Mo₂Nb₂O₁₁ (R3̄m), vanadium substituting for Mo, sublattice concentration 1/4
functional: r2SCAN+D3(BJ)-ATM
total magnetic moment per cell: 1 μ_B
maximum site-projected spin moment: 0.165 μ_B

NaZnSeH (R-3m), neutral Na-on-Zn antisite, 32-atom cell
functional: r2SCAN+D3(BJ)-ATM
calculated largest gap near EF: 2.823 eV
calculated E_gap (HOMO-LUMO): 0.000 eV

LaPdSi (P63/mmc), (11-20) surface, 6.3 Å film
functional: r2SCAN
workfunction: 3.46 eV

ZnScMg₂ (F4̄3m), neutral Mg vacancy (next to 4 Mg and 4 Sc), 32-atom simulation cell, with respect to the elemental phases
functional: LDA
remark: doubtful: it includes the strain energy of another functional's geometry
defect formation energy: 0.35 eV

V₂TiC₂(112̄0) surface (R3̄m), slab thickness = 10.3 Å
functional: HSE06
remark: doubtful: it includes the strain energy of another functional's geometry
surface formation energy: 3.59 J/m^2

RhNaRb₂Br₆(112̄0) surface (P3̄m1), slab thickness = 11.0 Å
functional: HSE12s
calculated VBM–CBM gap: 3.09 eV

Rh₅HfY₄ (P4/mmm)
functional: vdW-DF3-opt1
DOS within ~0.2 eV of EF: 0.497 states/eV per atom

Sn₃Ge₅ (Pmm2), Al substituting for Sn (site 1 of 3), sublattice concentration 1/12
functional: r2SCAN+D3(BJ)
DOS within ~0.4 eV of EF: 0.135 states/eV per atom

6H-BaRuO3 (P63/mmc), Mn substituting for Ru (site 2 of 2), 1 in 6
functional: PBEsol
remark: doubtful: the cells may be in different spin or electronic states, so their differences needn't come from the stated change
DOS within ~0.4 eV of EF: 0.492 states/eV per atom

Cu₄AgNi(112̄0) surface (P3̄m1), slab thickness = 7.8 Å
functional: r2SCAN
calculated VBM–CBM gap: 0.00 eV

Mg3Pd4Al2 (P-3m1)
functional: OFR2
remark: doubtful: it includes the strain energy of another functional's geometry
E_f: -0.69 eV/atom

Ga₂Co₂Sr(100) surface (P4/nmm), slab thickness = 8.3 Å
functional: optB88-vdW
remark: doubtful: it includes the strain energy of another functional's geometry
surface formation energy: 1.32 J/m^2

InBi₂Sb₃Te₉ (P3m1), neutral Sb self-interstitial, supercell size: 45 atoms
functional: HSE06+D3(BJ)
remark: doubtful: a label or description may not fit the structure that was computed
calculated E_gap (HOMO-LUMO): 0.000 eV

SrCuPtGe2 (I-4m2), (100) surface, 8.6 Å film
functional: r2SCAN
average nearest-neighbor distance ⟨dNN⟩: 2.576 Å
film thickness (nucleus to nucleus): 7.104 Å
min. internuclear distance: 2.446 Å

Be2Hf (P6/mmm), (11-20) surface, 11.3 Å film
functional: LDA
calculated VBM–CBM gap: 0.00 eV

Sc2InS (R-3m), Br substituting for S, 1 in 7
functional: r2SCAN
DOS within ~0.4 eV of EF: 0.465 states/eV per atom